First-principles data

When BaHgSe2 (#38) (+2% uniaxial strain along [100], other dimensions held) is calculated with PET-MAD-S 1.6 (machine-learned potential), the energy difference ΔE with respect to the unstrained lattice is 2.257 meV/atom and the tension-positive uniaxial stress is 1.136 GPa.
When InAl2B2As5 (#160) (+1.12% shear strain between [11-20] and [0001]) is calculated with DFT (LDA), the energy difference ΔE with respect to the unstrained lattice is 0.300 meV/atom and the tangential stress is 0.441 GPa.
When MgTe (R-3m) (-1% uniaxial strain along [11-20]) is calculated with r²SCAN+D3(BJ), the energy difference ΔE with respect to the unstrained lattice is 0.381 meV/atom and the tension-positive uniaxial stress is -0.370 GPa.
When Ga2AlN3 (#119) (-2.25% biaxial strain in the (110) plane) is calculated with PBEsol+D3(BJ), the energy difference ΔE with respect to the unstrained lattice is 9.579 meV/atom and the mean in-plane normal stress in the tension-positive convention is -6.429 GPa.
When hexagonal gallium sesquisulfide (#169) (+2% biaxial strain in the (11-20) plane) is calculated with DFT-PBEsol, the energy difference ΔE with respect to the unstrained lattice is 4.546 meV/atom and the mean in-plane normal stress in the tension-positive convention is 1.651 GPa.
When cubic mercuric telluride (#216) (+3% uniaxial strain along [111]) is calculated with PET-OMat-S (machine-learned potential), the energy difference ΔE with respect to the unstrained lattice is 5.906 meV/atom and the tension-positive uniaxial stress is 1.605 GPa.
When trilithium tantalate (#12) (-3% biaxial strain in the (001) plane) is calculated with DFT-r2SCAN, the energy difference ΔE with respect to the unstrained lattice is 13.92 meV/atom and the mean in-plane normal stress in the tension-positive convention is -8.286 GPa.
When tetragonal lead titanium oxide (#99) (+1.5% uniaxial strain along [110], other dimensions held) is calculated with WC (remark: doubtful: it relaxed to a cell whose proportions differ from the given one's by over 8%), the energy difference ΔE with respect to the unstrained lattice is 2.492 meV/atom and the tension-positive uniaxial stress is 4.256 GPa.
When hexagonal gadolinium(III) oxide (#164) (-3.6% biaxial strain in the (10-10) plane, other dimensions held) is calculated with rigid-ion Morse (force field), the energy difference ΔE with respect to the unstrained lattice is 26.78 meV/atom and the mean in-plane normal stress in the tension-positive convention is -8.748 GPa.
When TiSn3S3Se5 (#156) (+1.6% uniaxial strain along [1-100]) is calculated with rVV10, the energy difference ΔE with respect to the unstrained lattice is 1.348 meV/atom and the tension-positive uniaxial stress is 1.316 GPa.
When AlB2P3 (#156) (-0.75% uniaxial strain along [0001]) is calculated with DFT-r2SCAN, the energy difference ΔE with respect to the unstrained lattice is 0.871 meV/atom and the tension-positive uniaxial stress is -2.470 GPa.
When trigonal elemental selenium (-2.25% biaxial strain in the (10-10) plane, other dimensions held) is calculated with r²SCAN+D3(BJ), the energy difference ΔE with respect to the unstrained lattice is 6.640 meV/atom and the mean in-plane normal stress in the tension-positive convention is -1.818 GPa.
When cotunnite HfO2 (Pnma) (-1% uniaxial strain along [010]) is calculated with DFT-r2SCAN, the energy difference ΔE with respect to the unstrained lattice is 0.902 meV/atom and the tension-positive uniaxial stress is -2.936 GPa.
We ran PET-MAD-S 1.6+D3(BJ) (machine-learned potential) on HfZrS4 (C2/m) (-1.5% uniaxial strain along [010]) and found that its energy difference ΔE with respect to the unstrained lattice is 2.227 meV/atom and its tension-positive uniaxial stress is -2.044 GPa.
We ran DFT-PBEsol on SrGa4O7 (#15) (+1.5% uniaxial strain along [010], other dimensions held) and found that its energy difference ΔE with respect to the unstrained lattice is 1.505 meV/atom and its tension-positive uniaxial stress is 2.255 GPa.
When Li2NaInCl6 (R3) (-0.8% biaxial strain in the (10-10) plane) is calculated with DFT-PBEsol, the energy difference ΔE with respect to the unstrained lattice is 0.397 meV/atom and the mean in-plane normal stress in the tension-positive convention is -0.370 GPa.
When ordered Ga0.25Al0.75N (#8) (-1% biaxial strain in the (001) plane) is calculated with DFT-PBEsol, the energy difference ΔE with respect to the unstrained lattice is 2.771 meV/atom and the mean in-plane normal stress in the tension-positive convention is -3.934 GPa.
We ran SCAN+rVV10 on Zr3S2Se4 (#164) (-1% biaxial strain in the (0001) plane) and found that its energy difference ΔE with respect to the unstrained lattice is 2.486 meV/atom and its mean in-plane normal stress in the tension-positive convention is -1.552 GPa.
When ordered Ga0.2Al0.8P (#82) (+1.6% biaxial strain in the (001) plane) is calculated with GFN1-xTB (tight binding), the energy difference ΔE with respect to the unstrained lattice is 3.208 meV/atom and the mean in-plane normal stress in the tension-positive convention is 1.492 GPa.
When Ag2SiS3 (Cc) (-1% uniaxial strain along [010]) is calculated with DFT-r2SCAN, the energy difference ΔE with respect to the unstrained lattice is 0.399 meV/atom and the tension-positive uniaxial stress is -0.587 GPa.
When CdZn3Se2Te2 (#160) (+0.75% uniaxial strain along [11-20]) is calculated with DFT-PBEsol, the energy difference ΔE with respect to the unstrained lattice is 0.248 meV/atom and the tension-positive uniaxial stress is 0.414 GPa.
When Fe3Ge (Pm-3m) (-3% uniaxial strain along [111], other dimensions held) is calculated with SevenNet-0 (machine-learned potential), the energy difference ΔE with respect to the unstrained lattice is 9.313 meV/atom and the tension-positive uniaxial stress is -8.587 GPa.
We ran r²SCAN+D3(BJ)-ATM on bcc elemental sodium (-0.75% biaxial strain in the (111) plane) (remark: doubtful: the k-mesh, or the interpolation on it, may be too coarse) and found that its energy difference ΔE with respect to the unstrained lattice is 0.174 meV/atom.
When YLuO3 (#62) (+4.5% biaxial strain in the (001) plane) is calculated with PET-OMAD-S+D3(BJ) (machine-learned potential), the energy difference ΔE with respect to the unstrained lattice is 34.59 meV/atom and the mean in-plane normal stress in the tension-positive convention is 8.617 GPa.
We ran MS2 on ordered Hg0.5Mg0.5Se (#26) (+3.6% biaxial strain in the (001) plane, other dimensions held) and found that its energy difference ΔE with respect to the unstrained lattice is 22.93 meV/atom and its mean in-plane normal stress in the tension-positive convention is 3.473 GPa.
When In2Ga2As3Sb (#156) (+1% biaxial strain in the (0001) plane, other dimensions held) is calculated with rev-vdW-DF2, the energy difference ΔE with respect to the unstrained lattice is 1.951 meV/atom and the mean in-plane normal stress in the tension-positive convention is 1.141 GPa.
We ran DFT-r2SCAN on bismuth oxyselenide (#139) (+0.5% uniaxial strain along [100]) and found that its energy difference ΔE with respect to the unstrained lattice is 0.196 meV/atom and its tension-positive uniaxial stress is 0.657 GPa.
We ran r²SCAN+rVV10 on niobia (#12) (+1.6% uniaxial strain along [100], other dimensions held) (remark: doubtful: it relaxed to a cell whose proportions differ from the given one's by over 8%) and found that its energy difference ΔE with respect to the unstrained lattice is 2.228 meV/atom and its tension-positive uniaxial stress is 2.681 GPa.
When chalcopyrite cadmium germanium diarsenide (+3% uniaxial strain along [110], other dimensions held) is calculated with DFT-r2SCAN, the energy difference ΔE with respect to the unstrained lattice is 7.171 meV/atom and the tension-positive uniaxial stress is 2.956 GPa.
When Bi2O2S (P-3m1) (+2% biaxial strain in the (0001) plane) is calculated with DFT-r2SCAN, the energy difference ΔE with respect to the unstrained lattice is 6.219 meV/atom and the mean in-plane normal stress in the tension-positive convention is 2.745 GPa.
We ran PBEsol+D3 on wurtzite InP (P63mc) (+1% uniaxial strain along [1-100]) and found that its energy difference ΔE with respect to the unstrained lattice is 0.671 meV/atom and its tension-positive uniaxial stress is 0.852 GPa.
We ran PET-MAD-S 1.6 (machine-learned potential) on AlB2-type TaB2 (P6/mmm) (-1.2% biaxial strain in the (10-10) plane) and found that its energy difference ΔE with respect to the unstrained lattice is 4.663 meV/atom and its mean in-plane normal stress in the tension-positive convention is -6.821 GPa.